DFT results

1. outward diffusion of B at the Mo/Si-terminated tetragonal MoSi2(110) surface, 1.9 B atoms/nm², from its most stable site 2.15 to 4.3 Å deep to that up to 2.15 Å deep: r²SCAN+rVV10 on rescaled rev-vdW-DF2 geometries (remark: not checked against measurements; a lower minimum on the inner side makes the barrier from there higher; the saddle leads to a state with a displaced host atom) overall electronic energy barrier (w/o ZPVE) 1.30 eV
2. oxygen outdiffusion at the iridium (111) surface, weakest-bound O_ads of 9 per cell (15.5 atoms nm⁻²), starting 2.15–4.3 Å below the surface and ending in the first 2.15 Å below it, both at minimum-energy sites, coadsorbates staying on the surface: rev-vdW-DF2 (remark: not checked against measurements; a lower route may have been missed; the saddle leads to a state with a displaced host atom) overall electronic energy barrier (w/o ZPVE) 2.44 eV, zero-point energy correction to the barrier -0.03 eV, pre-exponential factor at 300 °C 8.7e+12 s⁻¹
3. inward migration of nitrogen at the Si/Ti-terminated (0001) surface of Ti<sub>5</sub>Si<sub>3</sub>, starting at the energetically preferred surface site and ending at the preferred site in the first 2.15 Å below the surface, 2.1 N atoms/nm²: BEEF-vdW on rescaled rev-vdW-DF2 geometries (remark: not checked against measurements) overall electronic energy barrier (w/o ZPVE) 0.56 eV
4. inward migration of P at the mixed Si/Ti-terminated (131) surface of C54-TiSi<sub>2</sub>, with a < b < c, P at 1.4 atoms/nm², initial state the most stable surface site, final state the most stable site at most 2.15 Å beneath the surface: BEEF-vdW on rescaled rev-vdW-DF2 geometries (remark: not checked against measurements; the saddle leads to a state with a displaced host atom) overall electronic energy barrier (w/o ZPVE) 4.09 eV
5. (110)-oriented germanium in which every top surface atom carries one H atom, etch step (*Ge)(*GeH)2Ge• + XeF2(g) → (*Ge)(*GeH)2GeF + XeF(g) (the dangling bond taking F from XeF2), computational cell spanning 1.36 nm² in the surface plane: r²SCAN+rVV10 (remark: this method missed its lab check on barriers; no saddle was found; other bonds change too; semilocal DFT tends to lower or remove radicals' barriers; the barrier from the intact adsorbed state is unknown) overall reaction barrier, taken as the greatest climb from any state to a later one on the energy profile including desorption 2.35 eV
6. (01-12) surface of InF<sub>3</sub>, ligand transfer F* + SiCl2(CH3)2 → Cl* + SiFCl(CH3)2, which hands Cl to a top In atom (originally bonded to 6 F), simulation cell with a 1.17 nm² cross-section parallel to the surface: rev-vdW-DF2//r²SCAN+rVV10 (remark: r2SCAN+rVV10 missed its lab check on barriers; a more strongly bound state lies off this path) effective barrier including desorption, defined as the largest rise from any state to a later state 0.32 eV
7. LaF3(0001), ligand transfer F* + NbCl5 → Cl* + NbFCl4, which hands Cl to a top La atom (originally bonded to 9 F), 1.33 nm² cell: rev-vdW-DF2//r²SCAN+rVV10 (remark: r2SCAN+rVV10 missed its lab check on barriers; a higher saddle may lie on the way; a lower path may exist; a more strongly bound state lies off this path) effective barrier including desorption, defined as the largest rise from any state to a later state 1.09 eV
8. hydroxylated α-cristobalite SiO<sub>2</sub>(101) (single silanols, 4.9 OH/nm²), reaction O-SiH(NMe2)(OH)* + H2O → O-SiH(OH)2* + HNMe2 (co-reactant's ligand exchange; following O-H* + SiH(NMe2)3 → O-SiH(NMe2)2* + HNMe2 and then O-SiH(NMe2)2* + H2O → O-SiH(NMe2)(OH)* + HNMe2; the grafted Si is bonded to one O of the surface), calculated in a cell of 1.63 square nanometers: HSE06-D3(BJ)//r²SCAN+rVV10 with a ωB97M-V cluster correction (remark: r2SCAN+rVV10 missed its lab check on barriers; a higher saddle may lie on the way; the path ends above the lowest product, and the step's own rise may be far lower) overall barrier for reaction and desorption, taken as the largest uphill energy difference from any earlier to any later state 0.85 eV
9. S diffusion into the Ru(0001) surface, 1.7 S per nm², inward diffusion, most stable site on the surface to most stable site at 2.15–4.3 Å depth: r²SCAN+rVV10 on rescaled rev-vdW-DF2 geometries (remark: not checked against measurements; the saddle leads to a state with a displaced host atom) overall electronic energy barrier (w/o ZPVE) 7.08 eV
10. GaN(0001) with 0.75 ML F (relative to top-layer Ga), ligand transfer F* + Si(CH3)4 → CH3* + SiF(CH3)3, which hands CH3 to a top Ga atom (originally bonded to 3 N and 3 F), simulation cell with a 1.40 nm² cross-section parallel to the surface: r²SCAN+rVV10 (remark: this method missed its lab check on barriers; a higher saddle may lie on the way; a more strongly bound state lies off this path; other bonds change too; the polar slab has an unscreened field) effective barrier including desorption, defined as the largest rise from any state to a later state 0.94 eV
11. α-AlF<sub>3</sub>(01-12) with one extra AlF<sub>3</sub> formula unit, ligand transfer F* + GeCl4 → Cl* + GeFCl3, which hands Cl to the added Al atom (originally bonded to 5 F), simulation cell with a 1.92 nm² cross-section parallel to the surface: HSE06-D3(BJ)//r²SCAN+rVV10 (remark: r2SCAN+rVV10 missed its lab check on barriers; a higher saddle may lie on the way; a lower path may exist; the barrier may be largely the molecule's release from another site; the product has a lower form) effective barrier including desorption, defined as the largest rise from any state to a later state 1.40 eV
12. 2×1-reconstructed Si(100) surface with each dimer atom capped by a single hydrogen atom, reaction Si-H* + Al(OiPr)3 → Si-Al(OiPr)2* + iPrOH (ligand exchange on a hydrogen-ended surface), calculated in a cell of 1.18 square nanometers: RPBE//r²SCAN+rVV10 (remark: not checked against measurements) overall barrier for reaction and desorption, taken as the largest uphill energy difference from any earlier to any later state 1.45 eV